DFT results

[GGA-PBEsol] BaCaCr2O6 (space group P4/mmm), (001) plane strained biaxially by -1% (remark: not the ground state): density of states N(E) averaged over approximately E_F ± 0.2 eV = 0.736 states/eV per atom, spin polarisation near the Fermi level = 82.65 %, mean in-plane stress (negative in compression) = -1.819 GPa
[GGA-PBE] ZrWN2 (space group P-6m2), uniaxial [0001] strain of +3%, laterally clamped: density of states N(E) averaged over approximately E_F ± 0.2 eV = 0.144 states/eV per atom, E_strain = 13.10 meV/atom, tension-positive uniaxial stress = 13.01 GPa